Computed values

adlayer of WCp on W(110), slab area 1.14 × 10⁻¹⁴ cm² per cell / rev-vdW-DF2 (remark: not checked against measurements; lies above a mixture of thinner and denser layers in rev-vdW-DF2) / mean energy of formation per adsorbate from W(s), CH<sub>4</sub>(g) and H<sub>2</sub>(g) at 1.8 per nm² 4.49 eV / mean energy of formation per adsorbate from W(s), CH<sub>4</sub>(g) and H<sub>2</sub>(g) at 2.6 per nm² 4.35 eV / mean energy of formation per adsorbate from W(s), CH<sub>4</sub>(g) and H<sub>2</sub>(g) at 4.4 per nm² 5.02 eV
NH adlayer on the Co(0001) surface, slab area 0.85 × 10⁻¹⁴ cm² per cell / RPBE//rev-vdW-DF2 (remark: not checked against measurements) / E<sub>form</sub> per adsorbate (mean, 1.2 nm⁻², reference states NH<sub>3</sub>(g), H<sub>2</sub>(g)) 0.23 eV / E<sub>form</sub> per adsorbate (mean, 4.7 nm⁻², reference states NH<sub>3</sub>(g), H<sub>2</sub>(g)) 0.29 eV / E<sub>form</sub> per adsorbate (mean, 7.1 nm⁻², reference states NH<sub>3</sub>(g), H<sub>2</sub>(g)) 0.34 eV / E<sub>form</sub> per adsorbate (mean, 9.4 nm⁻², reference states NH<sub>3</sub>(g), H<sub>2</sub>(g)) 0.39 eV / E<sub>form</sub> per adsorbate (mean, 11.8 nm⁻², reference states NH<sub>3</sub>(g), H<sub>2</sub>(g)) 0.66 eV / E<sub>form</sub> per adsorbate (mean, 14.1 nm⁻², reference states NH<sub>3</sub>(g), H<sub>2</sub>(g)) 0.85 eV